DFT results

We ran PBEsol on the [001]-oriented step edge on the (110) face of cubic copper (space group Fm-3m) (6-fold coordinated Cu atom (neighbors within 3.03 Å) on the stepped (320) surface with 6.3 Å wide terraces and unreconstructed single-layer steps) and found that its displacement Δz from the ideal bulk site along the outward normal of the vicinal surface is -0.14 angstrom, its average bond length change relative to bulk is -2.6 % and its mean energy of the filled d states (E_F set to zero) is -2.29 eV. When the [001]-oriented step edge on the (110) face of cubic ruthenium monoaluminide (space group Pm-3m) (unreconstructed single-layer step, vicinal (210) surface, terrace width 6.3 Å, second most stable edge termination in PBEsol at mid-range chemical potentials, lowest-coordinated atom Ru (CN 8), deficit of 0.5 Al atoms per period relative to bulk and terraces, for the Ru atom with CN 8 (cutoff 3.09 Å)) is calculated with PBEsol, the displacement Δz from the ideal bulk site along the outward normal of the vicinal surface is -0.21 angstrom, the average bond length change relative to bulk is -2.1 % and the mean energy of the filled d states (E_F set to zero) is -1.78 eV. When a (211)-oriented cubic molybdenum surface (space group Im-3m) (15.4 Å thick slab, relaxed (1×1) surface, cleaved between atomic layers 1.29 Å apart, Mo atom 1.07 Å below the topmost atom) is calculated with r²SCAN, the outward displacement from the ideal bulk position is 0.03 angstrom, the in-plane displacement from the bulk position is 0.04 angstrom, the net Bader charge is 0.04 e and the nearest-neighbor Mo-Mo distance is 2.639 angstrom. When the [010]-oriented step edge on the (100) face of cubic titanium mononitride (space group Fm-3m) (unreconstructed monolayer-high step modeled by a (501) vicinal slab with 10.5 Å terraces, site-averaged over N having 5 neighbors within a radius of 2.53 Å) is calculated with PBEsol, the displacement Δz from the ideal bulk site along the outward normal of the vicinal surface is 0.03 angstrom and the average bond length change relative to bulk is -0.4 %. We ran PBEsol on the step along [011] on the Al-terminated (100) surface of cubic nickel monoaluminide (space group Pm-3m) (unreconstructed, one layer high, from the vicinal (6 -1 1) surface with terraces 12.2 Å wide, second lowest-energy edge termination in PBEsol at midway chemical potentials, whose least coordinated atom is Al with 6 neighbours, stoichiometric, for the Al atom with 10 neighbours within 2.98 Å) and found that its displacement Δz from the ideal bulk site along the outward normal of the vicinal surface is 0.13 angstrom and its average bond length change relative to bulk is 0.9 %.